Calculated properties

Within SCAN+rVV10, ordered In0.5Ga0.5As0.25Sb0.75 (No. 38) is found to have a heat of formation of -0.15 eV/atom.